With EAM (force field), we obtain for NiW3 [Fm-3m] a bulk modulus of 237 GPa.
With r²SCAN+rVV10, we obtain for Co2TaSi2 [I4/mmm] (remark: doubtful: the average over energy may be far from the value at the Fermi level itself, and can even change the other way) an electronic DOS in a window of about ±0.2 eV centered on the Fermi energy of 0.417 states/eV per atom.